Relaxed structures from a DFT study of these cases, among others:
- the reaction OH(surface) + HCl(g) → Cl(surface) + H2O(g) on hydroxylated MgO(111), with 13.1 bridging OH per nm², after replacing 1.1 OH per nm² by Cl
- the reaction OH(surface) + 1/2 Cl2(g) → Cl(surface) + 1/2 O2(g) + 1/2 H2(g) on hydroxylated MgO(111), with 13.1 bridging OH per nm², after replacing 1.1 OH per nm² by Cl
- the reaction OH(surface) + HCl(g) → Cl(surface) + H2O(g) on hydroxylated MgO(111), with 13.1 bridging OH per nm², after replacing 3.3 OH per nm² by Cl
- the reaction OH(surface) + 1/2 Cl2(g) → Cl(surface) + 1/2 O2(g) + 1/2 H2(g) on hydroxylated MgO(111), with 13.1 bridging OH per nm², after replacing 3.3 OH per nm² by Cl
- the removal of one surface atom as MgCl2(g) on hydroxylated MgO(111), with 13.1 bridging OH per nm², after replacing 3.3 OH per nm² by Cl
- the reaction OH(surface) + HCl(g) → Cl(surface) + H2O(g) on hydroxylated MgO(111), with 13.1 bridging OH per nm², after replacing 6.6 OH per nm² by Cl
- the reaction OH(surface) + 1/2 Cl2(g) → Cl(surface) + 1/2 O2(g) + 1/2 H2(g) on hydroxylated MgO(111), with 13.1 bridging OH per nm², after replacing 6.6 OH per nm² by Cl
- the removal of one surface atom as MgCl2(g) on hydroxylated MgO(111), with 13.1 bridging OH per nm², after replacing 6.6 OH per nm² by Cl

They can include metastable forms and reference structures, such as a clean host or a free molecule. Learned potentials proposed many of the starting structures, and made any amorphous part.

The surface at one coverage (ClH23Mg36O47), relaxed in r2SCAN+rVV10 with the first 36 atoms held:
107
Lattice="10.2758 0 0 -5.1379 8.8991 0 0 0 28" pbc="T T F"
H 0.854 1.482 2
H 5.992 1.482 2
H 3.423 2.966 2
H 8.561 2.966 2
H 0.854 4.449 2
H 5.992 4.449 2
H -1.714 5.932 2
H 3.423 5.932 2
H 0.854 7.415 2
H 5.992 7.415 2
H -1.715 8.898 2
H 3.424 8.898 2
O 0.855 1.48 2.954
O 5.993 1.48 2.954
O 3.424 2.963 2.954
O 8.562 2.963 2.954
O 0.855 4.446 2.954
O 5.993 4.446 2.954
O -1.714 5.929 2.954
O 3.424 5.929 2.954
O 0.855 7.412 2.954
O 5.993 7.412 2.954
O -1.714 8.896 2.954
O 3.424 8.896 2.954
Mg 2.567 1.48 4.016
Mg 7.705 1.48 4.016
Mg -0.002 2.963 4.016
Mg 5.136 2.963 4.016
Mg 2.567 4.446 4.016
Mg 7.705 4.446 4.016
Mg -0.002 5.93 4.016
Mg 5.136 5.93 4.016
Mg -2.57 7.413 4.016
Mg 2.567 7.413 4.016
Mg -0.002 8.896 4.016
Mg 5.136 8.896 4.016
O 4.274 1.48 5.239
O 9.419 1.48 5.239
O 1.711 2.962 5.239
O 6.847 2.963 5.232
O -0.855 4.441 5.239
O 4.28 4.448 5.232
O 1.712 5.931 5.232
O 6.85 5.928 5.232
O -0.857 7.411 5.232
O 4.283 7.418 5.239
O -3.427 8.897 5.239
O 1.71 8.896 5.232
Mg 0.855 1.48 6.449
Mg 3.429 2.969 6.446
Mg 8.555 2.965 6.446
Mg 0.857 4.454 6.446
Mg 5.995 7.406 6.446
Mg -1.709 8.891 6.446
Mg 3.417 8.894 6.446
Mg 5.989 1.48 6.45
Mg 5.993 4.447 6.451
Mg -1.713 5.927 6.451
Mg 3.425 5.932 6.451
Mg 0.855 7.413 6.451
O 7.697 1.48 7.646
O 2.571 4.454 7.646
O -2.566 7.406 7.646
O 0.012 0.021 7.686
O 2.54 1.48 7.686
O 0.012 2.94 7.686
O 5.13 2.964 7.656
O 7.708 4.441 7.656
O 0.002 5.925 7.656
O 5.14 5.935 7.656
O 2.57 7.418 7.656
O -0.008 8.896 7.656
Mg 9.364 1.48 8.847
Mg 1.738 3.01 8.847
Mg -3.4 8.849 8.847
Mg 4.283 1.48 8.889
Mg 6.84 2.966 8.892
Mg -0.86 4.449 8.889
Mg 4.287 4.453 8.892
Mg 1.713 5.939 8.892
Mg 6.851 5.921 8.892
Mg -0.851 7.407 8.892
Mg 4.278 7.41 8.889
Mg 1.702 8.894 8.892
O 5.992 1.48 9.935
O 3.427 2.969 9.92
O 8.555 2.964 9.921
O 5.992 4.447 9.938
O 0.858 4.452 9.921
O -1.714 5.929 9.935
O 3.424 5.93 9.935
O 0.854 7.413 9.938
O 5.995 7.407 9.921
O -1.711 8.891 9.921
O 3.417 8.896 9.921
Cl 0.854 1.48 10.783
H 3.276 0.065 10.86
H 8.693 0.09 10.86
H 5.988 1.48 10.889
H -1.584 2.87 10.861
H 3.276 2.895 10.86
H 0.868 4.286 10.86
H 5.992 4.447 10.891
H -1.712 5.926 10.889
H 3.427 5.934 10.889
H 0.855 7.414 10.891
H -4.269 7.574 10.86

The surface at one coverage (Cl3H21Mg36O45), relaxed in r2SCAN+rVV10 with the first 36 atoms held:
105
Lattice="10.2758 0 0 -5.1379 8.8991 0 0 0 28" pbc="T T F"
H 0.854 1.482 2
H 5.992 1.482 2
H 3.423 2.966 2
H 8.561 2.966 2
H 0.854 4.449 2
H 5.992 4.449 2
H -1.714 5.932 2
H 3.423 5.932 2
H 0.854 7.415 2
H 5.992 7.415 2
H -1.715 8.898 2
H 3.424 8.898 2
O 0.855 1.48 2.954
O 5.993 1.48 2.954
O 3.424 2.963 2.954
O 8.562 2.963 2.954
O 0.855 4.446 2.954
O 5.993 4.446 2.954
O -1.714 5.929 2.954
O 3.424 5.929 2.954
O 0.855 7.412 2.954
O 5.993 7.412 2.954
O -1.714 8.896 2.954
O 3.424 8.896 2.954
Mg 2.567 1.48 4.016
Mg 7.705 1.48 4.016
Mg -0.002 2.963 4.016
Mg 5.136 2.963 4.016
Mg 2.567 4.446 4.016
Mg 7.705 4.446 4.016
Mg -0.002 5.93 4.016
Mg 5.136 5.93 4.016
Mg -2.57 7.413 4.016
Mg 2.567 7.413 4.016
Mg -0.002 8.896 4.016
Mg 5.136 8.896 4.016
O 6.851 0 5.239
O 4.282 1.476 5.231
O 9.42 1.477 5.239
O 1.707 2.963 5.231
O 6.852 2.963 5.232
O -0.856 4.449 5.239
O 4.282 4.45 5.231
O 1.71 5.932 5.232
O 6.85 5.926 5.239
O -0.861 7.413 5.239
O 4.276 7.412 5.239
O -3.428 8.893 5.232
Mg 3.422 0.001 6.447
Mg 0.86 1.481 6.447
Mg 5.99 1.484 6.447
Mg 3.424 2.963 6.449
Mg 0.86 4.446 6.447
Mg 5.99 4.443 6.447
Mg -1.714 5.93 6.448
Mg 3.422 5.925 6.447
Mg 3.424 8.896 6.448
Mg 8.564 2.963 6.452
Mg 0.854 7.415 6.452
Mg 5.992 7.411 6.452
O 2.568 1.482 7.635
O 5.135 2.963 7.635
O 2.568 4.445 7.635
O 7.722 1.502 7.668
O -0.021 2.963 7.672
O -2.554 4.425 7.668
O 5.146 5.947 7.672
O 0.009 5.955 7.668
O -2.597 7.409 7.668
O 2.541 7.416 7.668
O 0.008 8.879 7.672
O 5.147 8.871 7.668
Mg 1.731 0.031 8.872
Mg 6.859 0.035 8.874
Mg -0.83 1.453 8.874
Mg 4.276 1.488 8.898
Mg 1.721 2.963 8.898
Mg 6.81 2.963 8.872
Mg 4.276 4.438 8.898
Mg -0.83 4.474 8.874
Mg 1.731 5.895 8.872
Mg 6.859 5.892 8.874
Mg -0.895 7.423 8.874
Mg 4.243 7.402 8.874
O 3.421 0.011 9.893
O 0.868 1.485 9.893
O 5.982 1.489 9.893
O 3.424 2.963 9.925
O 0.868 4.442 9.893
O 5.982 4.437 9.893
O -1.714 5.93 9.874
O 3.421 5.916 9.893
O 3.424 8.896 9.874
Cl 8.563 2.963 10.691
Cl 0.854 7.414 10.691
Cl 5.992 7.412 10.691
H 0.784 1.421 10.842
H 6.078 1.448 10.842
H 0.784 4.505 10.842
H 6.079 4.478 10.842
H -1.714 5.929 10.829
H 3.409 6.02 10.842
H -1.729 8.806 10.842
H 3.424 8.896 10.829
H 3.424 2.964 10.879

The surface at one coverage (Cl6H18Mg36O42), relaxed in r2SCAN+rVV10 with the first 36 atoms held:
102
Lattice="10.2758 0 0 -5.1379 8.8991 0 0 0 28" pbc="T T F"
H 0.854 1.482 2
H 5.992 1.482 2
H 3.423 2.966 2
H 8.561 2.966 2
H 0.854 4.449 2
H 5.992 4.449 2
H -1.714 5.932 2
H 3.423 5.932 2
H 0.854 7.415 2
H 5.992 7.415 2
H -1.715 8.898 2
H 3.424 8.898 2
O 0.855 1.48 2.954
O 5.993 1.48 2.954
O 3.424 2.963 2.954
O 8.562 2.963 2.954
O 0.855 4.446 2.954
O 5.993 4.446 2.954
O -1.714 5.929 2.954
O 3.424 5.929 2.954
O 0.855 7.412 2.954
O 5.993 7.412 2.954
O -1.714 8.896 2.954
O 3.424 8.896 2.954
Mg 2.567 1.48 4.016
Mg 7.705 1.48 4.016
Mg -0.002 2.963 4.016
Mg 5.136 2.963 4.016
Mg 2.567 4.446 4.016
Mg 7.705 4.446 4.016
Mg -0.002 5.93 4.016
Mg 5.136 5.93 4.016
Mg -2.57 7.413 4.016
Mg 2.567 7.413 4.016
Mg -0.002 8.896 4.016
Mg 5.136 8.896 4.016
O 4.279 1.474 5.231
O 1.707 2.967 5.231
O 6.854 2.955 5.229
O -0.852 4.444 5.231
O 4.286 4.449 5.231
O 1.716 5.938 5.229
O 6.845 5.926 5.231
O -0.858 7.419 5.231
O -3.436 8.896 5.229
O 9.415 1.474 5.251
O 4.277 7.419 5.251
O 1.719 8.896 5.251
Mg 3.424 2.963 6.434
Mg 5.997 4.439 6.436
Mg 0.86 4.454 6.436
Mg -1.714 5.93 6.434
Mg -1.723 8.896 6.436
Mg 0.851 1.48 6.455
Mg 5.995 1.476 6.455
Mg 8.564 2.959 6.455
Mg 3.426 5.933 6.455
Mg 0.858 7.416 6.455
Mg 5.989 7.413 6.455
Mg 3.424 8.896 6.479
O 2.544 1.482 7.624
O 5.147 2.942 7.625
O -2.556 4.427 7.625
O 2.582 4.466 7.625
O 0.009 5.951 7.625
O -2.593 7.411 7.624
O 7.698 1.494 7.714
O -0.015 2.94 7.681
O 5.123 5.953 7.681
O 2.56 7.399 7.714
O -5.122 8.896 7.714
O 0.026 8.896 7.681
Mg 4.24 1.479 8.858
Mg 9.416 1.475 8.933
Mg 1.732 2.999 8.857
Mg 6.833 2.991 8.869
Mg 4.301 4.411 8.858
Mg -0.837 4.481 8.857
Mg 1.695 5.901 8.87
Mg 6.87 5.894 8.858
Mg -0.898 7.413 8.857
Mg 4.278 7.417 8.933
Mg -3.394 8.896 8.869
Mg 1.717 8.896 8.933
O 3.424 2.963 9.824
O 0.853 4.443 9.828
O 5.991 4.45 9.828
O -1.714 5.929 9.824
O -1.71 8.896 9.828
O 3.424 8.896 9.898
Cl 0.944 1.526 10.594
Cl 5.909 1.534 10.594
Cl -1.718 3.063 10.594
Cl 3.42 5.83 10.594
Cl -4.194 7.367 10.594
Cl 0.771 7.359 10.594
H 3.423 2.963 10.78
H 0.855 4.447 10.784
H 5.994 4.445 10.784
H -1.713 5.93 10.78
H -1.715 8.896 10.784
H 3.424 8.896 10.857

The surface at one coverage (Cl9H15Mg36O39), relaxed in r2SCAN+rVV10 with the first 36 atoms held:
99
Lattice="10.2758 0 0 -5.1379 8.8991 0 0 0 28" pbc="T T F"
H 0.854 1.482 2
H 5.992 1.482 2
H 3.423 2.966 2
H 8.561 2.966 2
H 0.854 4.449 2
H 5.992 4.449 2
H -1.714 5.932 2
H 3.423 5.932 2
H 0.854 7.415 2
H 5.992 7.415 2
H -1.715 8.898 2
H 3.424 8.898 2
O 0.855 1.48 2.954
O 5.993 1.48 2.954
O 3.424 2.963 2.954
O 8.562 2.963 2.954
O 0.855 4.446 2.954
O 5.993 4.446 2.954
O -1.714 5.929 2.954
O 3.424 5.929 2.954
O 0.855 7.412 2.954
O 5.993 7.412 2.954
O -1.714 8.896 2.954
O 3.424 8.896 2.954
Mg 2.567 1.48 4.016
Mg 7.705 1.48 4.016
Mg -0.002 2.963 4.016
Mg 5.136 2.963 4.016
Mg 2.567 4.446 4.016
Mg 7.705 4.446 4.016
Mg -0.002 5.93 4.016
Mg 5.136 5.93 4.016
Mg -2.57 7.413 4.016
Mg 2.567 7.413 4.016
Mg -0.002 8.896 4.016
Mg 5.136 8.896 4.016
O 4.287 1.499 5.209
O 9.414 1.459 5.239
O 1.716 2.956 5.228
O -0.872 4.438 5.224
O 4.296 4.459 5.236
O 1.717 5.94 5.222
O 6.842 5.924 5.248
O -0.861 7.398 5.238
O -3.443 8.89 5.238
O 1.723 8.896 5.218
O 6.846 2.974 5.253
O 4.279 7.424 5.274
Mg 8.526 0.011 6.442
Mg 5.993 1.486 6.392
Mg 8.559 2.967 6.413
Mg 5.984 4.46 6.446
Mg 3.403 5.939 6.415
Mg -4.28 7.417 6.43
Mg -1.673 8.846 6.443
Mg 0.89 1.518 6.481
Mg 3.385 2.965 6.481
Mg 0.892 4.38 6.462
Mg -1.667 5.95 6.507
Mg 0.804 7.388 6.499
O 5.179 0.079 7.537
O 2.643 1.387 7.592
O -0.08 2.907 7.584
O 2.632 4.507 7.587
O 0.061 5.782 7.626
O -2.656 7.403 7.648
O 7.683 1.482 7.659
O 5.107 3.025 7.723
O -2.577 4.481 7.737
O 5.144 5.98 7.722
O 2.519 7.45 7.722
O 0 0.017 7.824
Mg 1.817 0.038 8.722
Mg 4.303 1.429 8.708
Mg 6.706 0.005 8.813
Mg 9.37 1.562 8.789
Mg -0.73 4.352 8.777
Mg 4.189 4.507 8.809
Mg 1.69 5.806 8.801
Mg -3.404 5.961 8.778
Mg 6.845 2.924 8.911
Mg 4.199 7.4 8.886
O 5.881 1.458 9.877
O -1.686 3.02 9.88
O 3.347 5.934 9.887
Cl -0.12 7.409 10.151
Cl 8.543 0.059 10.544
Cl 5.922 4.443 10.538
Cl -3.867 7.537 10.627
Cl 2.799 1.421 10.681
Cl 0.838 4.401 10.663
H 5.869 1.386 10.837
H -1.641 3.028 10.837
H 3.317 5.927 10.864
Mg -1.713 8.266 11.881
Mg 0.699 6.541 12.407
Cl -1.61 6.102 12.894
Cl 5.344 0.053 13.044
Cl 2.843 6.152 12.973

The surface at one coverage (Cl9H15Mg36O39), relaxed in r2SCAN+rVV10 with the first 36 atoms held:
99
Lattice="10.2758 0 0 -5.1379 8.8991 0 0 0 28" pbc="T T F"
H 0.854 1.482 2
H 5.992 1.482 2
H 3.423 2.966 2
H 8.561 2.966 2
H 0.854 4.449 2
H 5.992 4.449 2
H -1.714 5.932 2
H 3.423 5.932 2
H 0.854 7.415 2
H 5.992 7.415 2
H -1.715 8.898 2
H 3.424 8.898 2
O 0.855 1.48 2.954
O 5.993 1.48 2.954
O 3.424 2.963 2.954
O 8.562 2.963 2.954
O 0.855 4.446 2.954
O 5.993 4.446 2.954
O -1.714 5.929 2.954
O 3.424 5.929 2.954
O 0.855 7.412 2.954
O 5.993 7.412 2.954
O -1.714 8.896 2.954
O 3.424 8.896 2.954
Mg 2.567 1.48 4.016
Mg 7.705 1.48 4.016
Mg -0.002 2.963 4.016
Mg 5.136 2.963 4.016
Mg 2.567 4.446 4.016
Mg 7.705 4.446 4.016
Mg -0.002 5.93 4.016
Mg 5.136 5.93 4.016
Mg -2.57 7.413 4.016
Mg 2.567 7.413 4.016
Mg -0.002 8.896 4.016
Mg 5.136 8.896 4.016
O 9.393 1.481 5.202
O 6.843 2.966 5.225
O -0.856 4.448 5.219
O 4.301 4.469 5.231
O 1.719 5.919 5.229
O 6.84 5.936 5.231
O -0.846 7.397 5.205
O 4.278 7.407 5.245
O 1.708 8.886 5.226
O 1.72 0.026 5.272
O 4.257 1.482 5.28
O 1.729 2.942 5.272
Mg 8.527 0.004 6.394
Mg 8.537 2.975 6.401
Mg 6.023 4.492 6.433
Mg -1.698 5.904 6.416
Mg 3.444 5.957 6.431
Mg 0.864 7.367 6.413
Mg 0.767 1.48 6.485
Mg 5.918 1.482 6.494
Mg 3.476 3.024 6.479
Mg 0.871 4.372 6.481
Mg -4.247 7.485 6.533
Mg -1.679 8.829 6.464
O 10.124 0.022 7.585
O -0.127 2.952 7.584
O 5.215 3.074 7.634
O 2.682 4.515 7.6
O -2.509 7.335 7.563
O 0.059 8.776 7.607
O 7.613 1.476 7.652
O -2.57 4.476 7.659
O 0.051 5.903 7.671
O 2.54 7.36 7.725
O 5.18 5.997 7.838
Cl 2.572 1.49 8.255
Mg 6.89 3.009 8.737
Mg -0.942 7.462 8.735
Mg 1.691 8.874 8.74
Mg 9.414 1.491 8.764
Mg 4.277 4.38 8.785
Mg 1.707 5.739 8.756
Mg 4.289 7.537 8.844
Mg -0.859 4.447 8.904
Mg -3.271 6.019 8.893
H 1.243 3.455 9.247
O 8.473 0.081 9.87
O 8.553 2.899 9.869
O 0.941 4.156 9.853
O -1.569 6.021 9.953
Cl 5.947 4.261 10.549
Cl -4.042 7.928 10.463
Cl 3.234 5.954 10.582
Cl 0.291 8.405 10.741
H 8.484 0.056 10.829
H 8.476 2.854 10.823
Mg 1.318 3.737 11.697
Mg -1.114 6.575 11.692
Cl 3.255 2.378 11.788
Mg 1.863 0.506 12.132
Cl -0.039 1.838 12.481
Cl 0.403 5.386 13.053
Cl -2.216 7.791 13.422

The surface at one coverage (Cl12H12Mg36O36), relaxed in r2SCAN+rVV10 with the first 36 atoms held:
96
Lattice="10.2758 0 0 -5.1379 8.8991 0 0 0 28" pbc="T T F"
H 0.854 1.482 2
H 5.992 1.482 2
H 3.423 2.966 2
H 8.561 2.966 2
H 0.854 4.449 2
H 5.992 4.449 2
H -1.714 5.932 2
H 3.423 5.932 2
H 0.854 7.415 2
H 5.992 7.415 2
H -1.715 8.898 2
H 3.424 8.898 2
O 0.855 1.48 2.954
O 5.993 1.48 2.954
O 3.424 2.963 2.954
O 8.562 2.963 2.954
O 0.855 4.446 2.954
O 5.993 4.446 2.954
O -1.714 5.929 2.954
O 3.424 5.929 2.954
O 0.855 7.412 2.954
O 5.993 7.412 2.954
O -1.714 8.896 2.954
O 3.424 8.896 2.954
Mg 2.567 1.48 4.016
Mg 7.705 1.48 4.016
Mg -0.002 2.963 4.016
Mg 5.136 2.963 4.016
Mg 2.567 4.446 4.016
Mg 7.705 4.446 4.016
Mg -0.002 5.93 4.016
Mg 5.136 5.93 4.016
Mg -2.57 7.413 4.016
Mg 2.567 7.413 4.016
Mg -0.002 8.896 4.016
Mg 5.136 8.896 4.016
O 9.387 1.488 5.226
O 6.839 2.951 5.24
O -0.857 4.44 5.239
O 4.286 4.461 5.195
O -3.409 5.928 5.195
O -0.835 7.392 5.212
O 4.266 7.431 5.217
O 1.725 0.037 5.252
O 4.258 1.471 5.267
O 1.716 2.947 5.273
O 1.723 5.918 5.257
O 1.705 8.889 5.26
Mg 3.474 3.046 6.398
Mg 8.51 2.967 6.434
Mg 5.968 4.501 6.442
Mg -1.702 5.905 6.398
Mg -4.224 7.503 6.44
Mg 3.385 8.894 6.434
Mg 0.756 1.496 6.462
Mg 5.912 1.456 6.514
Mg 0.878 4.37 6.522
Mg 3.491 5.923 6.454
Mg 0.866 7.359 6.454
Mg -1.655 8.815 6.468
O 5.245 6.079 7.54
O -2.506 7.339 7.543
O 10.163 0.031 7.596
O -0.16 2.978 7.649
O 5.153 3.053 7.581
O 2.672 4.498 7.647
O 7.643 4.412 7.686
O 0.044 5.856 7.719
O 0.042 8.742 7.654
O 7.639 1.45 7.781
O 2.578 7.37 7.789
Cl 2.554 1.491 8.154
Mg -3.386 5.985 8.731
Mg 4.381 7.39 8.688
Mg -0.755 1.481 8.791
Mg 6.736 2.957 8.776
Mg -0.939 4.499 8.847
Mg 1.743 5.814 8.773
Mg -1.015 7.454 8.843
Mg 6.735 0.016 8.893
Mg 3.834 3.492 9.019
O -1.822 5.952 9.909
Cl 4.998 5.352 10.343
Cl 5.364 1.82 10.365
Cl 1.658 3.893 10.444
Cl 8.544 2.984 10.523
Cl 3.761 8.727 10.493
Cl 0.848 7.29 10.554
Cl -2.603 8.68 10.883
Mg -1.783 6.427 11.749
Mg 0.995 3.413 12.73
Mg 1.907 0.381 13.084
Cl -0.218 5.305 13.243
Cl -0.179 1.437 13.252
Cl 3.028 2.445 13.486
Cl -3.007 7.073 13.775

The surface at one coverage (Cl12H12Mg36O36), relaxed in r2SCAN+rVV10 with the first 36 atoms held:
96
Lattice="10.2758 0 0 -5.1379 8.8991 0 0 0 28" pbc="T T F"
H 0.854 1.482 2
H 5.992 1.482 2
H 3.423 2.966 2
H 8.561 2.966 2
H 0.854 4.449 2
H 5.992 4.449 2
H -1.714 5.932 2
H 3.423 5.932 2
H 0.854 7.415 2
H 5.992 7.415 2
H -1.715 8.898 2
H 3.424 8.898 2
O 0.855 1.48 2.954
O 5.993 1.48 2.954
O 3.424 2.963 2.954
O 8.562 2.963 2.954
O 0.855 4.446 2.954
O 5.993 4.446 2.954
O -1.714 5.929 2.954
O 3.424 5.929 2.954
O 0.855 7.412 2.954
O 5.993 7.412 2.954
O -1.714 8.896 2.954
O 3.424 8.896 2.954
Mg 2.567 1.48 4.016
Mg 7.705 1.48 4.016
Mg -0.002 2.963 4.016
Mg 5.136 2.963 4.016
Mg 2.567 4.446 4.016
Mg 7.705 4.446 4.016
Mg -0.002 5.93 4.016
Mg 5.136 5.93 4.016
Mg -2.57 7.413 4.016
Mg 2.567 7.413 4.016
Mg -0.002 8.896 4.016
Mg 5.136 8.896 4.016
O 9.393 1.47 5.216
O 6.842 2.966 5.238
O -0.87 4.429 5.195
O 4.304 4.47 5.225
O 1.734 5.931 5.209
O -3.433 5.951 5.249
O -0.855 7.399 5.189
O 1.702 8.892 5.244
O 1.716 0.024 5.277
O 4.258 1.489 5.273
O 1.738 2.928 5.256
O 4.279 7.421 5.263
Mg 8.53 2.962 6.409
Mg 0.898 4.346 6.435
Mg 6.022 4.485 6.439
Mg -1.657 5.933 6.443
Mg 3.436 5.954 6.42
Mg 0.817 7.356 6.438
Mg -1.666 8.816 6.399
Mg 8.51 0.022 6.45
Mg 0.756 1.469 6.483
Mg 5.921 1.5 6.516
Mg 3.485 3.037 6.466
Mg -4.26 7.5 6.52
O 0.068 5.758 7.52
O -0.096 2.94 7.557
O 2.651 4.526 7.584
O -2.488 7.382 7.616
O 0.006 8.791 7.582
O 10.124 0.023 7.67
O 7.63 1.478 7.712
O 5.223 3.097 7.65
O -2.578 4.519 7.684
O 5.146 6.01 7.797
O 2.508 7.416 7.774
Cl 2.564 1.513 8.229
Mg -0.845 4.386 8.714
Mg 1.63 5.845 8.68
Mg 6.72 0.039 8.777
Mg 4.21 4.325 8.807
Mg -3.36 6.034 8.758
Mg 4.262 7.471 8.83
Mg -0.756 1.595 8.873
Mg 6.902 2.97 8.887
Mg -1.334 8.36 9.017
O -1.648 3.062 9.908
Cl -0.352 6.36 10.298
Cl 5.288 1.041 10.408
Cl 6.047 4.541 10.537
Cl 3.074 5.628 10.502
Cl -3.434 7.824 10.468
Cl 3.404 8.895 10.522
Cl 0.945 2.252 11.407
Mg -1.328 3.081 11.785
Mg -3.07 6.836 12.735
Mg 0.402 0.53 13.029
Cl -1.74 5.01 13.169
Cl 4.946 7.11 13.252
Cl 2.644 0.021 13.674
Cl 8.698 1.603 13.652
